According to rev-vdW-DF2, the reaction MoOCl$_4$* + SiCl$_3$* → MoOCl$_3$* + SiCl$_4$* on the Si-terminated Mo$_5$Si$_3$(110) surface (remark: the barrier may be too low, as DFT didn't follow the whole path; a much lower path may exist) has a d$_{TS}$(Mo-Cl), breaking bond of 2.95 Å, a forming Cl-Si bond distance at the TS of 2.94 Å, an abs(ν$_{imag}$) at the TS, rigid slab of 50 cm^-1, a total net Bader charge of the adsorbed species in the TS geometry of -2.76 e and a change in forward activation energy on including zero-point energy of -0.02 eV.